According to r²SCAN, an O vacancy in amorphous InGaZnO4 of low density (5.53 g/cm³) (mean over O sites bonded to 4 In) (remark: a learned potential made the glass; not checked against measurements) has an energy referenced to the average over O sites, charge +2 of -0.09 eV. At the r²SCAN level, amorphous indium gallium zinc oxide (In:Ga:Zn = 2:1:3 in atomic ratio) with interstitial hydrogen (O-site average, local bonding environment 1 In/1 Ga/1 Zn) (remark: a learned potential made the glass; not checked against measurements) shows an energy referenced to the average over O sites, charge +1 of -0.05 eV.